First-principles data

Q: What does SevenNet-l3i5 (machine-learned potential) give for Ta8In2SnPbC4 in Imm2?
A: The transverse elastic wave velocity in the polycrystal is 1.843 km/s and the Debye characteristic temperature from elastic data is 245.4 K.

Q: What does MACE-MPA-0 (machine-learned potential) give for BaSrLaO3 in C2/c?
A: The transverse elastic wave velocity in the polycrystal is 2.604 km/s and the Debye characteristic temperature from elastic data is 319.9 K.

Task: estimate the PBEsol result for As$_{3}$MgP in Pc.
Answer: transverse elastic wave velocity in the polycrystal 2.586 km/s and Debye characteristic temperature from elastic data 305.0 K

Q: What does SevenNet-0 (machine-learned potential) give for HfTiPd4O12 in C2/m?
A: The transverse elastic wave velocity in the polycrystal is 2.700 km/s and the Debye characteristic temperature from elastic data is 404.2 K.

Task: estimate the PBEsol result for RhRuZr$_{2}$ in Amm2.
Answer: transverse elastic wave velocity in the polycrystal 2.528 km/s and Debye characteristic temperature from elastic data 326.8 K

Q: What does r2SCAN give for Rb2KCu3AsP in R3m?
A: The transverse elastic wave velocity in the polycrystal is 1.443 km/s and the Debye characteristic temperature from elastic data is 163.2 K.

Q: What does PET-MAD-S 1.6 (machine-learned potential) give for BrI$_{3}$K$_{2}$Te in Fmm2?
A: The transverse elastic wave velocity in the polycrystal is 1.158 km/s and the Debye characteristic temperature from elastic data is 110.3 K.

Q: What does PBEsol give for Zr2Ru3NiGe3 in Amm2?
A: The transverse elastic wave velocity in the polycrystal is 2.634 km/s and the Debye characteristic temperature from elastic data is 355.3 K.

Q: What does MACE-MPA-0 (machine-learned potential) give for Fe$_{2}$IrPt$_{3}$Rh$_{3}$ in Cm (remark: not the ground state)?
A: The transverse elastic wave velocity in the polycrystal is 2.766 km/s and the Debye characteristic temperature from elastic data is 378.6 K.

Task: estimate the PBEsol result for Co$_{4}$Pt in I4/m.
Answer: transverse elastic wave velocity in the polycrystal 2.901 km/s and Debye characteristic temperature from elastic data 428.5 K

Q: What does PBEsol give for C$_{2}$KNa in Pnma?
A: The transverse elastic wave velocity in the polycrystal is 2.700 km/s and the Debye characteristic temperature from elastic data is 337.1 K.

Q: What does SevenNet-l3i5 (machine-learned potential) give for AgCu$_{4}$NiPt$_{2}$ in Pmm2?
A: The transverse elastic wave velocity in the polycrystal is 1.961 km/s and the Debye characteristic temperature from elastic data is 276.4 K.

Task: estimate the PBEsol result for Cd$_{3}$Te$_{4}$Zn in Pmc2$_{1}$.
Answer: transverse elastic wave velocity in the polycrystal 1.632 km/s and Debye characteristic temperature from elastic data 170.9 K

Task: estimate the PBEsol result for Fe4PtPd2Ni3 in P4mm.
Answer: transverse elastic wave velocity in the polycrystal 2.896 km/s and Debye characteristic temperature from elastic data 418.9 K

Q: What does PET-OMat-S (machine-learned potential) give for HgMgTe$_{4}$Zn$_{2}$ in Pm?
A: The transverse elastic wave velocity in the polycrystal is 1.743 km/s and the Debye characteristic temperature from elastic data is 181.8 K.

Q: What does rigid-ion Morse (force field) give for Ba$_{3}$O$_{8}$Sr$_{3}$Zr in C2/m?
A: The transverse elastic wave velocity in the polycrystal is 2.594 km/s and the Debye characteristic temperature from elastic data is 319.6 K.

Task: estimate the SOGGA result for As$_{2}$In$_{3}$P in Cmc2$_{1}$.
Answer: transverse elastic wave velocity in the polycrystal 2.237 km/s and Debye characteristic temperature from elastic data 248.4 K

Task: estimate the PBEsol result for Fe$_{3}$Mn$_{3}$Ni$_{4}$ in P4/mmm (remark: doubtful).
Answer: transverse elastic wave velocity in the polycrystal 3.756 km/s and Debye characteristic temperature from elastic data 567.1 K

Task: estimate the PBEsol result for CaAgCu2Ni2 in Imm2.
Answer: transverse elastic wave velocity in the polycrystal 2.677 km/s and Debye characteristic temperature from elastic data 369.3 K

Q: What does PBEsol give for AlHg$_{2}$KS$_{4}$ in I222?
A: The transverse elastic wave velocity in the polycrystal is 1.579 km/s and the Debye characteristic temperature from elastic data is 178.7 K.

Q: What does SevenNet-l3i5 (machine-learned potential) give for Co$_{3}$Cu$_{2}$Mo$_{2}$Rh in C222?
A: The transverse elastic wave velocity in the polycrystal is 2.460 km/s and the Debye characteristic temperature from elastic data is 356.2 K.

Task: estimate the PBEsol result for Cs$_{2}$Pb$_{2}$STe$_{2}$ in C2/m.
Answer: transverse elastic wave velocity in the polycrystal 0.831 km/s and Debye characteristic temperature from elastic data 79.93 K

Task: estimate the MACE-MPA-0 (machine-learned potential) result for Cd$_{4}$Lu$_{3}$Ni$_{16}$Y in P$\bar{4}$3m.
Answer: transverse elastic wave velocity in the polycrystal 2.397 km/s and Debye characteristic temperature from elastic data 329.1 K

Task: estimate the PBEsol result for Na2CdBrCl3 in Amm2.
Answer: transverse elastic wave velocity in the polycrystal 1.795 km/s and Debye characteristic temperature from elastic data 201.8 K

Task: estimate the PET-OMat-S (machine-learned potential) result for Al$_{6}$LaMn$_{2}$Y in Fm$\bar{3}$m.
Answer: transverse elastic wave velocity in the polycrystal 3.448 km/s and Debye characteristic temperature from elastic data 424.4 K

Q: What does PET-OMat-S (machine-learned potential) give for Hf8Co4CuRh3 in I4/mmm?
A: The transverse elastic wave velocity in the polycrystal is 1.711 km/s and the Debye characteristic temperature from elastic data is 226.0 K.

Task: estimate the PBEsol result for Co$_{3}$Fe$_{12}$Ni in Pm$\bar{3}$m.
Answer: transverse elastic wave velocity in the polycrystal 3.484 km/s and Debye characteristic temperature from elastic data 520.1 K

Q: What does r2SCAN give for Ac$_{2}$As$_{3}$Li$_{6}$P in Cm?
A: The transverse elastic wave velocity in the polycrystal is 2.770 km/s and the Debye characteristic temperature from elastic data is 334.2 K.

Q: What does r2SCAN give for Ca$_{2}$PdPt$_{2}$Sr$_{2}$ in R3m?
A: The transverse elastic wave velocity in the polycrystal is 1.766 km/s and the Debye characteristic temperature from elastic data is 198.2 K.

Task: estimate the PET-OMat-S (machine-learned potential) result for AgCd$_{2}$CuTi$_{8}$ in Pmm2 (remark: doubtful: it relaxed to a cell whose proportions differ from the given one's by over 8%).
Answer: transverse elastic wave velocity in the polycrystal 2.369 km/s and Debye characteristic temperature from elastic data 305.7 K

Task: estimate the PET-OMat-S (machine-learned potential) result for DyGa$_{3}$InTi$_{2}$ in Fmm2.
Answer: transverse elastic wave velocity in the polycrystal 2.546 km/s and Debye characteristic temperature from elastic data 316.7 K

Q: What does SevenNet-0 (machine-learned potential) give for AgGaSSe in Pc?
A: The transverse elastic wave velocity in the polycrystal is 1.736 km/s and the Debye characteristic temperature from elastic data is 201.8 K.